When the (10-12) symmetric tilt boundary about the [1-210] axis in hexagonal close-packed Hf is calculated with DFT-r2SCAN (remark: this method missed its lab check), the γGB is 0.455 J/m2 and the ΔV/A is -0.02 angstrom.
We ran RPBE on the Σ21 (4-21)[11-2] symmetric tilt grain boundary in fluorite NiSi2 (remark: not checked against measurements) and found that its γGB is 0.891 J/m2.
When the asymmetric 40.5° grain boundary (5 -14 3)/(-5 -13 6) (Σ23) in CsCl-type NiAl is calculated with DFT-PBEsol (remark: not checked against measurements), the γGB is 1.3 J/m2.
When the (11-21) symmetric tilt boundary about the [1-100] axis in hexagonal close-packed Ru is calculated with DFT-PBEsol (remark: the same calculation in r2SCAN missed its lab check), the γGB is 1.031 J/m2.
We ran RPBE on the asymmetric 33.6° grain boundary (-2 -13 5)/(-3 -3 2) (Σ33) in fcc Au (remark: not checked against measurements) and found that its γGB is 0.37 J/m2.
We ran DFT-r2SCAN on the asymmetric 21.8° grain boundary (1 -5 3)/(1 -17 5) (Σ21) in bcc Mo (remark: not checked against measurements) and found that its γGB is 2.13 J/m2.
We ran DFT-r2SCAN on the (10-13) twin boundary in WC-type WC (remark: not checked against measurements) and found that its γGB is 2.813 J/m2 and its ΔV/A is 0.07 angstrom.
When the (20-21)[1-210] symmetric tilt grain boundary in AlB2-type TiB2 is calculated with DFT-r2SCAN (remark: not checked against measurements), the γGB is 2.424 J/m2 and the ΔV/A is 0.07 angstrom.
When the Σ9 (110) twist grain boundary in fcc Al is calculated with DFT-r2SCAN (remark: this method missed its lab check), the γGB is 0.738 J/m2 and the ΔV/A is 0.43 angstrom.
We ran DFT-r2SCAN on the (30-34) symmetric tilt grain boundary about the [1-210] axis in hcp Re (remark: this method missed its lab check; may depend on the cell's size) and found that its γGB is 1.47 J/m2 and its ΔV/A is 0.07 angstrom.
We ran DFT-PBEsol on the twin boundary on (31-42) in hcp Ti (remark: the same calculation in r2SCAN missed its lab check; may depend on the cell's size; the boundary is a wide layer) and found that its γGB is 0.664 J/m2.
We ran DFT-r2SCAN on the Σ25 (430)[001] symmetric tilt grain boundary in CsCl-type IrAl (remark: not checked against measurements; a lower structure may exist; may depend on the cell's size) and found that its γGB is 1.392 J/m2 and its ΔV/A is 0.39 angstrom.
When the Σ11(441)/(-2-25)[1-10] asymmetric tilt GB in fcc Cu is calculated with DFT-PBEsol (remark: the same calculation in r2SCAN missed its lab check; a lower structure may exist; may depend on the cell's size), the γGB is 0.758 J/m2.
When the Σ3 (11 11 -1)/(115)[1-10] asymmetric tilt grain boundary in fcc Rh is calculated with DFT-PBEsol (remark: the same calculation in r2SCAN missed its lab check), the γGB is 1.030 J/m2.
When the asymmetric 43.2° grain boundary (5 -8 4)/(-10 -2 1) (Σ35) in L12 Al3Li is calculated with DFT-PBEsol (remark: not checked against measurements), the γGB is 0.63 J/m2.
We ran DFT-PBEsol on the asymmetric 40.5° grain boundary (5 -14 3)/(-5 -13 6) (Σ23) in fluorite CoSi2 (remark: not checked against measurements; a lower structure may exist; may depend on the cell's size) and found that its γGB is 1.33 J/m2.